Task: estimate the r²SCAN result for orthorhombic AsNaO9W2 (P2_12_12_1, no. 19).
Answer: E_f -2.1 eV/atom

Q: What does r2SCAN+rVV10 give for trigonal Cl6GaLiPa (P-31c, no. 163)?
A: The E_f is -1.9 eV/atom.

Q: What does r²SCAN give for trigonal GaRu3Ti2 (P-3m1, no. 164)?
A: The E_f is -0.8 eV/atom.

Q: What does r2SCAN+rVV10 give for LiGa4I5 (I4)?
A: The E_f is -0.5 eV/atom.

Task: estimate the r2SCAN+rVV10 result for rhombohedral NY2 (R-3m, no. 166).
Answer: E_f -1.3 eV/atom

Task: estimate the r²SCAN result for monoclinic NbO5Ta (P2_1/c, no. 14).
Answer: E_f -2.9 eV/atom

Q: What does r2SCAN+U+rVV10 give for monoclinic Cl6Cu2Pu (P2_1/c, no. 14)?
A: The E_f is -1.5 eV/atom.

Q: What does r²SCAN give for orthorhombic CrKO4Tl (Cmcm, no. 63)?
A: The E_f is -1.8 eV/atom.

Q: What does r2SCAN+U give for cubic EuMn7O12 (Im-3, no. 204)?
A: The E_f is -2.2 eV/atom.

Q: What does r²SCAN give for orthorhombic AuGa2InSr (Imm2, no. 44)?
A: The E_f is -0.6 eV/atom.

Task: estimate the r²SCAN result for Sr2PtIrN2 (Pmmm).
Answer: E_f -0.8 eV/atom

Task: estimate the r2SCAN+rVV10 result for monoclinic C14H6AgN7O3 (Cm, no. 8).
Answer: E_f 0.1 eV/atom

Task: estimate the r2SCAN+rVV10 result for monoclinic C8H9NO6 (Pc, no. 7).
Answer: E_f -0.6 eV/atom

Q: What does r²SCAN give for cubic Ca12Cu6Mg (Im-3, no. 204)?
A: The E_f is -0.1 eV/atom.

Task: estimate the r²SCAN result for SrPtRuO6 (P312).
Answer: E_f -1.4 eV/atom

Task: estimate the r2SCAN+U result for orthorhombic Fe2O5P (Pnma, no. 62).
Answer: E_f -2.1 eV/atom

Task: estimate the r²SCAN result for orthorhombic Er3Pt (Pnma, no. 62).
Answer: E_f -0.8 eV/atom

Q: What does r²SCAN give for orthorhombic Au6YZr (Pmm2, no. 25)?
A: The E_f is -0.7 eV/atom.

Task: estimate the r2SCAN+U result for monoclinic CeNa5O4 (C2/m, no. 12).
Answer: E_f -2.0 eV/atom

Task: estimate the r²SCAN result for Ag6Zn2In (C2/c).
Answer: E_f 0.0 eV/atom

Q: What does r²SCAN give for tetragonal La2OSc2Si2 (I4/mmm, no. 139)?
A: The E_f is -1.6 eV/atom.

Q: What does r²SCAN give for tetragonal Al2Ba2CsF11 (I4/mmm, no. 139)?
A: The E_f is -4.0 eV/atom.

Task: estimate the r²SCAN result for monoclinic As4Co4Ti3 (Pm, no. 6).
Answer: E_f -0.6 eV/atom

Q: What does r2SCAN+rVV10 give for trigonal PPbRb (P3m1, no. 156)?
A: The E_f is -0.4 eV/atom.

Q: What does r²SCAN give for monoclinic Au3Ba3Sr (P2_1/m, no. 11)?
A: The E_f is -0.7 eV/atom.

Task: estimate the r²SCAN result for tetragonal CuGa3La2Pd4 (P-4m2, no. 115).
Answer: E_f -0.8 eV/atom

Task: estimate the r2SCAN+U result for triclinic Cu2MnO24P6V3 (P1, no. 1).
Answer: E_f -2.3 eV/atom

Q: What does r²SCAN give for tetragonal F10Na4Pa (P4/m, no. 83)?
A: The E_f is -3.3 eV/atom.

Q: What does r²SCAN give for tetragonal AgCuPd6 (P4/mmm, no. 123)?
A: The E_f is 0.0 eV/atom.

Q: What does r2SCAN+rVV10 give for orthorhombic Cl7In2KSn2 (Imm2, no. 44)?
A: The E_f is -1.3 eV/atom.

Q: What does r²SCAN give for tetragonal Pt11Zr9 (I4/m, no. 87)?
A: The E_f is -1.1 eV/atom.

Q: What does r²SCAN give for tetragonal Au5MgZn (P4/mmm, no. 123)?
A: The E_f is -0.3 eV/atom.